Simulation summary

| Crystal | Space group | System | Method | Remark | Result | experimental value |
|---|---|---|---|---|---|---|
| Sn3PtS4Se4 | P1 | neutral Se vacancy (site 1 of 4), 24-atom cell | HSE06+D3(BJ) | - | calculated widest gap near the Fermi level 1.257 eV; calculated gap between filled and empty levels 1.257 eV | - |
| Sc2MnRh3 | P-3m1 | - | HSE | - | density of states within about 0.2 eV of the Fermi level 0.225 states/eV per atom; spin polarisation near the Fermi level -11.63 %; largest spin moment on one atom 4.287 μB | - |
| (10-10)-oriented Ca2H3Br surface | #164 | 10.0-Å-thick slab | HSE | - | calculated band gap 2.6 eV | - |
| (11-20)-oriented BaSrCuGe surface | #160 | 6.5-Å-thick slab | HSE | - | calculated band gap 0.0 eV | - |
| ordered AgGe0.5Si0.5S2 | #31 | - | PET-OMAD-S (machine-learned potential) | without LO-TO splitting | top optical phonon 509 cm-1 | - |
| (110)-oriented Nb2W3Mo6 surface | #12 | 8.8-Å-thick slab | GGA-PBEsol | - | calculated band gap 0.0 eV | - |
| GaAl5P4As2 | #156 | Zn incorporated on the Al sublattice (ZnAl) (site 1 of 5), 20% Zn-doped | r²SCAN | - | calculated gap between filled and empty levels 0.000 eV | - |
| (001)-oriented YGaF6 surface | #225 | 4.1-Å-thick slab | r²SCAN | - | ionization energy 8.5 eV | - |
| (001)-oriented Na4SnSe4 surface | #114 | 10.9-Å-thick slab | LDA | - | electron affinity 4.1 eV | - |
| Y3AuAl3Si2 | #189 | - | GGA-PBEsol | - | density of states within about 0.2 eV of the Fermi level 0.507 states/eV per atom; shear modulus (Hill average) 53.87 GPa; Young's modulus (Hill average) 136.1 GPa; elastic constant C11 142.3 GPa; elastic constant C12 72.67 GPa; elastic constant C13 63.59 GPa | - |
| Li3BaNb4O12 | #204 | neutral Li vacancy (VLi), 40-atom supercell, referenced to the pure elements | GGA-PBEsol | - | defect formation energy 2.2 eV | - |
| Nb5Ir4Zn | #123 | vanadium incorporated on the Nb sublattice (site 2 of 3), substituted fraction x = 1/20 | r²SCAN | - | substitution energy 0.3 eV | - |
| LiCdBO3 | P-6 | Ga substituting for Cd, 1 in 6 | TASK | - | calculated widest gap near the Fermi level 3.472 eV; calculated gap between filled and empty levels 0.000 eV | - |
| beta-gallium selenide | - | Ni incorporated on the Ga sublattice (NiGa), substituted fraction x = 1/16 | r2SCAN+D3(BJ) | doubtful: the run may have ended in a false, metastable or unconverged electronic or spin state | substitution energy 1.9 eV | - |
| TlMnSbI6 | #149 | neutral interstitial Li atom (Li_i), 27-atom host supercell | WC | - | net spin moment of the cell 14.05 μB; largest spin moment on one atom 4.210 μB | - |
| SrAu4Sn | #216 | K incorporated on the Sr sublattice (KSr), substituted fraction x = 1/4 | BLYP | - | calculated gap between filled and empty levels 0.000 eV | - |
| Ba6PdN | C2/m | Pb substituting for Pd, 25% Pb | HSE | - | density of states within about 0.4 eV of the Fermi level 0.824 states/eV per atom | - |
| pyrite iridium oxide | - | Se incorporated on the Ir sublattice (SeIr), substituted fraction x = 1/16 | r²SCAN | doubtful | substitution energy 2.2 eV | - |
| α-calcium fluoride | - | - | HLE16 | - | mean electron mass 3.29 m_e | - |
| V5Si3 (pentavanadium trisilicide) | #140 | - | PET-OMAD-S (machine-learned potential) | - | energy of formation -0.6 eV/atom | formation enthalpy = -395 kJ/mol |
| Ag8As | I4/mmm | (100) surface, 17.3 Å film | GGA-PBEsol | - | surface energy 1.1 J/m2 | - |
| (001)-oriented Ti2Co7 surface | #69 | 17.4-Å-thick slab | GGA-PBEsol | - | mean distance to the nearest neighbour 2.336 Å; distance between the film's outermost nuclei 15.57 Å; shortest distance between two atoms 2.192 Å | - |
| RhCoCuAl3 | #5 | Au incorporated on the Rh sublattice (AuRh), substituted fraction x = 1/4 | optB88-vdW | - | density of states within about 0.4 eV of the Fermi level 0.430 states/eV per atom | - |
| (101)-oriented ordered Zr2Ge0.5Si0.5 surface | #124 | 6.2-Å-thick slab | PET-OMat-S (machine-learned potential) | - | surface energy 1.8 J/m2 | - |